Computed values

At the HSE06 on r2SCAN geometries level, an O atom (neighbours Ga at 1.88 Å (which has 3 O), Ga at 2.01 Å (4 O), Zn at 2.07 Å (5 O), In at 2.30 Å (5 O); 2.92 Å from the defect) at an O vacancy (charge +1; the missing O was bonded to 2 Ga and 1 Zn; nearest metals Ga at 1.7 Å, Ga at 1.8 Å, Zn at 2.0 Å, Ga at 2.7 Å and Zn at 3.4 Å) in amorphous In-Ga-Zn oxide (In:Ga:Zn = 1:3:2) (remark: not checked against measurements; a learned potential made the glass; this form is never the stable one in HSE06) shows an isotropic ¹⁷O hyperfine coupling of -47.7 MHz, a principal ¹⁷O hyperfine value (smallest in size) of -36.2 MHz, a principal ¹⁷O hyperfine value (middle in size) of -36.5 MHz and a principal ¹⁷O hyperfine value (largest in size) of -70.3 MHz.
At the HSE06 on r2SCAN geometries level, an O atom (neighbours Ga at 1.84 Å (which has 4 O), Ga at 1.92 Å (6 O), In at 2.14 Å (6 O); 2.31 Å from the defect) at interstitial H (charge 0; as H on metal; nearest metals Ga at 2.2 Å, In at 2.8 Å, Ga at 2.8 Å, Ga at 3.0 Å and Ga at 3.1 Å) in indium gallium oxide (amorphous, 1 In per 5 Ga) (remark: a learned potential made the glass; the structure isn't a minimum in HSE06; this form is never the stable one in HSE06) shows an isotropic ¹⁷O hyperfine coupling of -28.1 MHz, a principal ¹⁷O hyperfine value (smallest in size) of -19.5 MHz, a principal ¹⁷O hyperfine value (middle in size) of -19.5 MHz and a principal ¹⁷O hyperfine value (largest in size) of -45.2 MHz.
According to r2SCAN meta-GGA, an O atom (neighbours Zn at 1.96 Å (which has 4 O), Ga at 1.97 Å (4 O), Zn at 2.12 Å (3 O), In at 2.32 Å (4 O); 3.11 Å from the defect) at an O vacancy (charge +1; the missing O was bonded to 1 In and 3 Zn; nearest metals In at 1.9 Å, Zn at 2.3 Å, Zn at 2.3 Å, Zn at 2.5 Å and Ga at 3.8 Å) in low-density amorphous InGaZnO4 (5.24 g/cm³) (remark: not checked against measurements; a learned potential made the glass; this form is never the stable one in HSE06) has an isotropic ¹⁷O hyperfine coupling of -121 MHz, a principal ¹⁷O hyperfine value (smallest in size) of -106 MHz, a principal ¹⁷O hyperfine value (middle in size) of -106 MHz and a principal ¹⁷O hyperfine value (largest in size) of -151 MHz.
According to r2SCAN meta-GGA, an O atom (neighbours Ga at 1.86 Å (which has 4 O), Ga at 1.88 Å (3 O), Zn at 2.12 Å (4 O), Ga at 2.19 Å (5 O); 3.27 Å from the defect) at an O vacancy (charge +1; the missing O was bonded to 1 In and 3 Ga; nearest metals Ga at 1.8 Å, Ga at 2.1 Å, Ga at 2.5 Å, In at 2.5 Å and Ga at 3.2 Å) in amorphous indium gallium zinc oxide with an atomic ratio of In:Ga:Zn = 1:4:1 (remark: not checked against measurements; a learned potential made the glass; this form is never the stable one in HSE06) has an isotropic ¹⁷O hyperfine coupling of -33.4 MHz, a principal ¹⁷O hyperfine value (smallest in size) of -24.5 MHz, a principal ¹⁷O hyperfine value (middle in size) of -24.8 MHz and a principal ¹⁷O hyperfine value (largest in size) of -50.8 MHz.
At the r2SCAN meta-GGA level, an O atom (neighbours Zn at 1.95 Å (which has 3 O), Zn at 1.96 Å (4 O), In at 2.18 Å (4 O); 2.54 Å from the defect) at an O vacancy (charge +1; the missing O was bonded to 1 In and 2 Zn; nearest metals Zn at 1.5 Å, In at 2.0 Å, Zn at 2.6 Å, Zn at 3.3 Å and Zn at 3.4 Å) in amorphous indium gallium zinc oxide with an atomic ratio of In:Ga:Zn = 2:1:3 (remark: not checked against measurements; a learned potential made the glass; it may ionize in a larger cell; this form is never the stable one in HSE06) shows an isotropic ¹⁷O hyperfine coupling of -114 MHz, a principal ¹⁷O hyperfine value (smallest in size) of -94.0 MHz, a principal ¹⁷O hyperfine value (middle in size) of -94.0 MHz and a principal ¹⁷O hyperfine value (largest in size) of -154 MHz.
At the r2SCAN meta-GGA level, an O atom (neighbours Ga at 1.85 Å (which has 4 O), Ga at 1.89 Å (4 O), Ga at 1.97 Å (3 O); 3.5 Å from the defect) at an O vacancy holding one H (charge 0; as H on metal; the missing O was bonded to 1 Ga and 3 Zn; nearest metals Ga at 1.6 Å, Zn at 2.0 Å, Zn at 2.1 Å, Zn at 2.8 Å and Ga at 3.2 Å) in gallium zinc oxide (amorphous, 1 Ga per 5 Zn) (remark: not checked against measurements; a learned potential made the glass; this form is never the stable one in HSE06) shows an isotropic ¹⁷O hyperfine coupling of -54.5 MHz, a principal ¹⁷O hyperfine value (smallest in size) of -47.6 MHz, a principal ¹⁷O hyperfine value (middle in size) of -47.7 MHz and a principal ¹⁷O hyperfine value (largest in size) of -68.2 MHz.
At the LAK on r2SCAN geometries level, an O atom (neighbours Zn at 1.97 Å (which has 4 O), Zn at 2.01 Å (3 O), In at 2.21 Å (5 O), In at 2.27 Å (6 O); 3.26 Å from the defect) at an O vacancy (charge +1; the missing O was bonded to 3 Zn; nearest metals Zn at 1.7 Å, Zn at 1.8 Å, Zn at 2.1 Å, Zn at 2.9 Å and Zn at 3.2 Å) in indium zinc oxide (amorphous, 1 In per 2 Zn) (remark: not checked against measurements; a learned potential made the glass; it may ionize in a larger cell; this form is never the stable one in HSE06) shows an isotropic ¹⁷O hyperfine coupling of -54.8 MHz, a principal ¹⁷O hyperfine value (smallest in size) of -46.6 MHz, a principal ¹⁷O hyperfine value (middle in size) of -46.8 MHz and a principal ¹⁷O hyperfine value (largest in size) of -70.9 MHz.
At the HSE06 on r2SCAN geometries level, an O atom (neighbours Zn at 1.92 Å (which has 4 O), In at 2.20 Å (6 O), In at 2.24 Å (6 O), In at 2.24 Å (6 O); 2.43 Å from the defect) at interstitial H (charge 0; as H on metal; nearest metals Zn at 1.8 Å, Zn at 1.8 Å, In at 3.6 Å, In at 3.6 Å and Zn at 3.6 Å) in indium zinc oxide (amorphous, 1 In per 1 Zn) (remark: a learned potential made the glass; this form is never the stable one in HSE06) shows an isotropic ¹⁷O hyperfine coupling of -39.7 MHz, a principal ¹⁷O hyperfine value (smallest in size) of -22.3 MHz, a principal ¹⁷O hyperfine value (middle in size) of -22.5 MHz and a principal ¹⁷O hyperfine value (largest in size) of -74.4 MHz.
According to HSE06 on r2SCAN geometries, an O atom (neighbours Ga at 1.86 Å (which has 3 O), In at 2.09 Å (6 O), In at 2.29 Å (5 O), In at 2.37 Å (6 O); 2.78 Å from the defect) at an O vacancy (charge +1; the missing O was bonded to 1 In and 2 Ga; nearest metals Ga at 1.8 Å, Ga at 2.1 Å, In at 2.3 Å, In at 3.1 Å and In at 3.5 Å) in amorphous In-Ga oxide (In:Ga = 2:1) (remark: not checked against measurements; a learned potential made the glass; it may ionize in a larger cell; this form is never the stable one in HSE06) has an isotropic ¹⁷O hyperfine coupling of -49.6 MHz, a principal ¹⁷O hyperfine value (smallest in size) of -38.1 MHz, a principal ¹⁷O hyperfine value (middle in size) of -38.6 MHz and a principal ¹⁷O hyperfine value (largest in size) of -72.0 MHz.
According to r2SCAN meta-GGA, an O atom (neighbours Ga at 1.85 Å (which has 3 O), In at 2.16 Å (4 O), In at 2.22 Å (5 O); 3.43 Å from the defect) at an O vacancy (charge +1; the missing O was bonded to 2 Ga and 1 Zn; nearest metals Zn at 1.8 Å, Ga at 1.8 Å, Ga at 2.9 Å, Ga at 3.2 Å and Ga at 3.2 Å) in amorphous indium gallium zinc oxide with an atomic ratio of In:Ga:Zn = 1:2:1 (remark: not checked against measurements; a learned potential made the glass; this form is never the stable one in HSE06) has an isotropic ¹⁷O hyperfine coupling of -32.9 MHz, a principal ¹⁷O hyperfine value (smallest in size) of -21.6 MHz, a principal ¹⁷O hyperfine value (middle in size) of -21.8 MHz and a principal ¹⁷O hyperfine value (largest in size) of -55.2 MHz.
At the LAK on r2SCAN geometries level, an O atom (neighbours Zn at 1.90 Å (which has 3 O), Zn at 2.08 Å (4 O), Zn at 2.14 Å (4 O), In at 2.21 Å (5 O); 2.59 Å from the defect) at an O vacancy holding two H (charge +1; as two H on metals; the missing O was bonded to 2 In and 2 Zn; nearest metals Zn at 1.8 Å, Zn at 2.4 Å, In at 2.5 Å, In at 2.6 Å and Zn at 2.7 Å) in amorphous In-Zn oxide (In:Zn = 1:3) (remark: a learned potential made the glass; the structure isn't a minimum in HSE06; this form is never the stable one in HSE06) shows an isotropic ¹⁷O hyperfine coupling of -12.9 MHz, a principal ¹⁷O hyperfine value (smallest in size) of 0.1 MHz, a principal ¹⁷O hyperfine value (middle in size) of -0.4 MHz and a principal ¹⁷O hyperfine value (largest in size) of -38.5 MHz.
At the HSE06 on r2SCAN geometries level, an O atom (neighbours Ga at 1.84 Å (which has 3 O), Ga at 1.93 Å (5 O), Zn at 2.09 Å (4 O); 3.57 Å from the defect) at an O vacancy (charge +1; the missing O was bonded to 2 Ga and 2 Zn; nearest metals Ga at 2.2 Å, Ga at 2.3 Å, Zn at 2.4 Å, Zn at 2.6 Å and Ga at 3.5 Å) in amorphous Ga-Zn oxide (Ga:Zn = 2:1) (remark: not checked against measurements; a learned potential made the glass; this form is never the stable one in HSE06) shows an isotropic ¹⁷O hyperfine coupling of -52.0 MHz, a principal ¹⁷O hyperfine value (smallest in size) of -31.0 MHz, a principal ¹⁷O hyperfine value (middle in size) of -31.6 MHz and a principal ¹⁷O hyperfine value (largest in size) of -93.5 MHz.
According to r2SCAN meta-GGA, an O atom (neighbours Ga at 1.85 Å (which has 4 O), Zn at 1.89 Å (3 O), Zn at 1.99 Å (4 O); 3.27 Å from the defect) at an O vacancy (charge +1; the missing O was bonded to 4 Zn; nearest metals Zn at 1.9 Å, Zn at 2.0 Å, Zn at 2.8 Å, Zn at 2.9 Å and Zn at 3.2 Å) in amorphous In-Ga-Zn oxide (In:Ga:Zn = 1:3:6) (remark: not checked against measurements; a learned potential made the glass; this form is never the stable one in HSE06) has an isotropic ¹⁷O hyperfine coupling of -34.4 MHz, a principal ¹⁷O hyperfine value (smallest in size) of -28.3 MHz, a principal ¹⁷O hyperfine value (middle in size) of -28.6 MHz and a principal ¹⁷O hyperfine value (largest in size) of -46.3 MHz.
At the LAK on r2SCAN geometries level, an O atom (neighbours Ga at 1.84 Å (which has 3 O), In at 2.09 Å (5 O), In at 2.27 Å (6 O); 2.98 Å from the defect) at an O vacancy (charge +1; the missing O was bonded to 2 Ga and 1 Zn; nearest metals Ga at 1.8 Å, Ga at 1.9 Å, Zn at 2.1 Å, Ga at 3.2 Å and In at 3.5 Å) in amorphous indium gallium zinc oxide with an atomic ratio of In:Ga:Zn = 10:1:1 (remark: not checked against measurements; a learned potential made the glass; it may ionize in a larger cell; this form is never the stable one in HSE06) shows an isotropic ¹⁷O hyperfine coupling of -47.4 MHz, a principal ¹⁷O hyperfine value (smallest in size) of -35.3 MHz, a principal ¹⁷O hyperfine value (middle in size) of -35.8 MHz and a principal ¹⁷O hyperfine value (largest in size) of -71.1 MHz.
According to r2SCAN meta-GGA, an O atom (neighbours Zn at 1.98 Å (which has 4 O), In at 2.18 Å (5 O), In at 2.23 Å (6 O), In at 2.29 Å (5 O); 2.73 Å from the defect) at an O vacancy holding one H (charge 0; as H on metal; the missing O was bonded to 2 In, 1 Ga and 1 Zn; nearest metals In at 2.0 Å, In at 2.0 Å, In at 2.6 Å, In at 3.3 Å and Ga at 3.5 Å) in amorphous In-Ga-Zn oxide (In:Ga:Zn = 5:1:3) (remark: not checked against measurements; a learned potential made the glass; the structure isn't a minimum in HSE06; it may ionize in a larger cell; this form is never the stable one in HSE06) has an isotropic ¹⁷O hyperfine coupling of -102 MHz, a principal ¹⁷O hyperfine value (smallest in size) of -93.0 MHz, a principal ¹⁷O hyperfine value (middle in size) of -93.0 MHz and a principal ¹⁷O hyperfine value (largest in size) of -122 MHz.
According to r2SCAN meta-GGA, an O atom (neighbours Zn at 1.95 Å (which has 4 O), Zn at 1.99 Å (4 O), In at 2.18 Å (5 O), In at 2.40 Å (5 O); 2.5 Å from the defect) at interstitial H (charge 0; as H on metal; nearest metals Zn at 1.7 Å, Zn at 1.7 Å, Ga at 2.7 Å, Zn at 3.1 Å and In at 3.2 Å) in amorphous indium gallium zinc oxide with an atomic ratio of In:Ga:Zn = 1:1:2 (remark: a learned potential made the glass; the structure isn't a minimum in HSE06; this form is never the stable one in HSE06) has an isotropic ¹⁷O hyperfine coupling of -25.3 MHz, a principal ¹⁷O hyperfine value (smallest in size) of -8.2 MHz, a principal ¹⁷O hyperfine value (middle in size) of -8.5 MHz and a principal ¹⁷O hyperfine value (largest in size) of -59.3 MHz.
According to LAK on r2SCAN geometries, an O atom (neighbours Zn at 1.88 Å (which has 4 O), Zn at 1.97 Å (4 O), In at 2.06 Å (4 O); H at 2.29 Å; 2.29 Å from the defect) with the most spin in its sphere at interstitial H (charge 0; as H on metal; nearest metals Zn at 1.7 Å, In at 2.1 Å, In at 3.0 Å, In at 3.1 Å and In at 3.2 Å) in indium zinc oxide (amorphous, 5 In per 1 Zn) (remark: a learned potential made the glass; the structure isn't a minimum in HSE06; this form is never the stable one in HSE06) has an isotropic ¹⁷O hyperfine coupling of -56.0 MHz, a principal ¹⁷O hyperfine value (smallest in size) of -5.0 MHz, a principal ¹⁷O hyperfine value (middle in size) of -6.0 MHz and a principal ¹⁷O hyperfine value (largest in size) of -157 MHz.
At the LAK on r2SCAN geometries level, an O atom (neighbours Ga at 1.86 Å (which has 3 O), Ga at 1.88 Å (5 O), Ga at 1.91 Å (4 O); 2.6 Å from the defect) at an O vacancy holding one H (charge 0; as H on metal; the missing O was bonded to 3 Ga; nearest metals Ga at 1.9 Å, Ga at 2.0 Å, Ga at 3.0 Å, Ga at 3.0 Å and Ga at 3.0 Å) in a-Ga2O3 (remark: not checked against measurements; a learned potential made the glass; this form is never the stable one in HSE06) shows an isotropic ¹⁷O hyperfine coupling of -100 MHz, a principal ¹⁷O hyperfine value (smallest in size) of -88.0 MHz, a principal ¹⁷O hyperfine value (middle in size) of -89.0 MHz and a principal ¹⁷O hyperfine value (largest in size) of -123 MHz.
According to LAK on r2SCAN geometries, an O atom (neighbours Zn at 1.90 Å (which has 4 O), Zn at 1.95 Å (4 O), Zn at 1.97 Å (4 O), Zn at 2.10 Å (4 O); 3.32 Å from the defect) at an O vacancy holding one H (charge 0; as H on metal; the missing O was bonded to 4 Zn; nearest metals Zn at 1.5 Å, Zn at 2.3 Å, Zn at 2.9 Å, Zn at 3.1 Å and Zn at 3.2 Å) in amorphous indium gallium zinc oxide with an atomic ratio of In:Ga:Zn = 1:1:4 (remark: not checked against measurements; a learned potential made the glass; it may ionize in a larger cell; this form is never the stable one in HSE06) has an isotropic ¹⁷O hyperfine coupling of -45.8 MHz, a principal ¹⁷O hyperfine value (smallest in size) of -39.4 MHz, a principal ¹⁷O hyperfine value (middle in size) of -39.5 MHz and a principal ¹⁷O hyperfine value (largest in size) of -58.3 MHz.
At the r2SCAN meta-GGA level, an O atom (neighbours Ga at 1.89 Å (which has 4 O), Ga at 1.91 Å (4 O), Zn at 1.99 Å (3 O), Zn at 2.18 Å (4 O); 3.34 Å from the defect) at an O vacancy (charge +1; the missing O was bonded to 2 Ga and 1 Zn; nearest metals Zn at 1.9 Å, Ga at 2.1 Å, Ga at 2.3 Å, Ga at 3.2 Å and Zn at 3.2 Å) in gallium zinc oxide (amorphous, 1 Ga per 1 Zn) (remark: not checked against measurements; a learned potential made the glass; it may ionize in a larger cell; this form is never the stable one in HSE06) shows an isotropic ¹⁷O hyperfine coupling of -91.0 MHz, a principal ¹⁷O hyperfine value (smallest in size) of -85.0 MHz, a principal ¹⁷O hyperfine value (middle in size) of -85.0 MHz and a principal ¹⁷O hyperfine value (largest in size) of -103 MHz.
According to HSE06 on r2SCAN geometries, an O atom (neighbours Ga at 1.85 Å (which has 4 O), Zn at 1.90 Å (4 O), Zn at 2.00 Å (4 O); 2.37 Å from the defect) at interstitial H (charge 0; as H on metal; nearest metals Zn at 1.9 Å, In at 2.0 Å, Ga at 2.6 Å, In at 2.9 Å and Zn at 3.0 Å) in amorphous In-Ga-Zn oxide (In:Ga:Zn = 3:1:2) (remark: a learned potential made the glass; the structure isn't a minimum in HSE06; this form is never the stable one in HSE06) has an isotropic ¹⁷O hyperfine coupling of -18.1 MHz, a principal ¹⁷O hyperfine value (smallest in size) of -0.6 MHz, a principal ¹⁷O hyperfine value (middle in size) of -0.6 MHz and a principal ¹⁷O hyperfine value (largest in size) of -53.0 MHz.
At the LAK on r2SCAN geometries level, an O atom (neighbours Ga at 1.81 Å (which has 4 O), In at 1.98 Å (4 O); 2.3 Å from the defect) at an O vacancy (charge +1; the missing O was bonded to 2 In and 1 Ga; nearest metals Ga at 1.9 Å, In at 2.1 Å, In at 2.7 Å, Ga at 3.5 Å and Ga at 3.5 Å) in indium gallium oxide (amorphous, 1 In per 2 Ga) (remark: not checked against measurements; a learned potential made the glass; this form is never the stable one in HSE06) shows an isotropic ¹⁷O hyperfine coupling of -30.3 MHz, a principal ¹⁷O hyperfine value (smallest in size) of -21.8 MHz, a principal ¹⁷O hyperfine value (middle in size) of -22.7 MHz and a principal ¹⁷O hyperfine value (largest in size) of -46.3 MHz.
According to r2SCAN meta-GGA, an O atom (neighbours Ga at 1.83 Å (which has 4 O), In at 2.12 Å (4 O), In at 2.18 Å (6 O); 4.22 Å from the defect) at an O vacancy holding one H (charge 0; as H on metal; the missing O was bonded to 1 In, 1 Ga and 1 Zn; nearest metals Zn at 1.9 Å, Ga at 1.9 Å, In at 2.2 Å, Ga at 3.3 Å and Ga at 3.8 Å) in amorphous indium gallium zinc oxide with an atomic ratio of In:Ga:Zn = 3:2:1 (remark: not checked against measurements; a learned potential made the glass; this form is never the stable one in HSE06) has an isotropic ¹⁷O hyperfine coupling of -81.0 MHz, a principal ¹⁷O hyperfine value (smallest in size) of -66.0 MHz, a principal ¹⁷O hyperfine value (middle in size) of -67.0 MHz and a principal ¹⁷O hyperfine value (largest in size) of -111 MHz.
At the r2SCAN meta-GGA level, an O atom (neighbours Ga at 1.83 Å (which has 4 O), Zn at 1.90 Å (5 O), Zn at 1.94 Å (4 O); 2.51 Å from the defect) at interstitial H (charge 0; as H on metal; nearest metals Zn at 1.7 Å, Zn at 1.9 Å, Zn at 2.9 Å, Zn at 3.0 Å and Ga at 3.1 Å) in gallium zinc oxide (amorphous, 1 Ga per 2 Zn) (remark: a learned potential made the glass; this form is never the stable one in HSE06) shows an isotropic ¹⁷O hyperfine coupling of -38.0 MHz, a principal ¹⁷O hyperfine value (smallest in size) of -8.0 MHz, a principal ¹⁷O hyperfine value (middle in size) of -8.0 MHz and a principal ¹⁷O hyperfine value (largest in size) of -98.0 MHz.
At the HSE06 on r2SCAN geometries level, an O atom (neighbours Ga at 1.83 Å (which has 4 O), Zn at 1.91 Å (4 O), Ga at 1.91 Å (4 O); 2.11 Å from the defect) at an O vacancy (charge +1; the missing O was bonded to 2 Ga and 1 Zn; nearest metals Ga at 1.6 Å, Ga at 1.7 Å, Zn at 2.2 Å, Ga at 2.9 Å and Ga at 3.2 Å) in gallium zinc oxide (amorphous, 5 Ga per 1 Zn) (remark: not checked against measurements; a learned potential made the glass; this form is never the stable one in HSE06) shows an isotropic ¹⁷O hyperfine coupling of -93.0 MHz, a principal ¹⁷O hyperfine value (smallest in size) of -84.0 MHz, a principal ¹⁷O hyperfine value (middle in size) of -84.0 MHz and a principal ¹⁷O hyperfine value (largest in size) of -109 MHz.